Calculated properties

We ran PBEsol on ordered PbS0.5Se0.5 [P4/mmm] (+2% [001] uniaxial strain) and found that its elastic strain energy is 4.146 meV/atom and its uniaxial stress (tension positive) is 2.460 GPa.
When InB3N4 [P-43m] is calculated with LDA, the directional harmonic mean hole mass ⟨1/m_h*⟩⁻¹ is 1.074 m_e, the G_H is 157.9 GPa, the aggregate Young's modulus Y (VRH) is 401.4 GPa, the C11 is 477.1 GPa and the C12 is 199.0 GPa.
We ran PW91+SOC on a sheet of FeSe (+3% biaxial strain in its plane) (remark: doubtful) and found that its DOS within ~0.2 eV of E_F is 0.616 states/eV per atom.
We ran LDA+SOC on TiWGe2 (titanium tungsten germanide) [Pmm2] and found that its DOS within ~0.2 eV of E_F is 0.443 states/eV per atom and its Fermi velocity averaged over the Fermi surface is 5.269 10⁵ m/s.
In experiments on unstrained TiO2 (rutile, P42/mnm), the highest zone-centre phonon is 826 cm⁻¹ (B2g, highest Raman-active mode). We ran r2SCAN+D3(BJ) on rutile titanium dioxide (under biaxial strain of +1% in the (001) plane) (remark: without LO-TO splitting) and found that its top zone-centre optical mode is 802 cm⁻¹.
When Cr2PI [Pmn2_1] (+1% [001] uniaxial strain) is calculated with PBE, the magnetic moment is 0.00 μ_B/atom.
When MoCrO6 (molybdenum chromium oxide) [Amm2] (under biaxial strain of +0.75% in the (001) plane) is calculated with r²SCAN, the cell volume per atom is 14.2 A^3/atom.
When DyFeCo4 [P-6m2] is calculated with PBEsol, the magnetic moment is 2.12 μ_B/atom.